Simulation summary

SrSn3S4 (R-3m, no. 166) by r²SCAN -> magnetic moment 0.00 μB/atom
Al6Ge5 (R-3c, no. 167) by r2SCANh -> magnetic moment 0.00 μB/atom
Ho3Pt4Al7 (C2/m, no. 12) by r²SCAN (remark: 4f moments left out) -> magnetic moment 0.00 μB/atom
Y5Sc4Ga4 (I4/m, no. 87) by r²SCAN (remark: the magnetic order is undecided) -> magnetic moment 0.01 μB/atom